ωB97M-V/SMD//B3LYP-D4 with no outer waters predicts that the aqueous conversion of [Mg(C2H4O7P2)(H2O)4]²⁻ (octahedral, singlet, ligand bound by 2 phosphoryl O, protonated at alcohol O) to [Mg(C2H4O7P2)(H2O)3]²⁻ (square pyramidal, singlet, ligand bound by 2 phosphoryl O, protonated at alcohol O) (balanced by liquid water; ligand, in any protonation state: 1-hydroxyethane-1,1-diphosphonate) (remark: not checked against measurements) has a standard Gibbs energy change (ΔG°, 25 °C) of 10.7 kJ mol⁻¹.
vdW-DF2 gives NH adsorbate on the clean (111) surface of rhodium (not dissociated, surface concentration 1.01E14 cm-2) (remark: the same calculation in r2SCAN+rVV10 missed its lab check) an adsorption energy, negative when adsorption is favourable of -4.07 eV.
r²SCAN+rVV10 predicts that Ru replacing Cd in hexagonal cadmium monosulfide (remark: the spin is unsure) has an unpaired-spin count for q = +2 of 0.0, an unpaired-spin count for q = +1 of 1, an unpaired-spin count for q = -1 of 3, a Ru local moment for q = +1 (PAW sphere) of 0.66 μ_B and a Ru local moment for q = -1 (PAW sphere) of 2.19 μ_B.
HSE06 predicts that V_N near the SiO2/Si3N4 interface (layer: amorphous Si3N4, distance from interface 2: 0.3 Å, bonded atoms: 3 Si) (remark: one site in one model; this method missed its lab check) has a +1/-1 CTL referenced to the VBM of amorphous Si3N4 of 2.69 eV, a conduction band minimum of amorphous Si3N4 minus the (+1/-1) charge transition level of 1.76 eV, a +1/-1 CTL referenced to the VBM of amorphous SiO2 of 5.02 eV and a conduction band minimum of amorphous SiO2 minus the (+1/-1) charge transition level of 2.45 eV.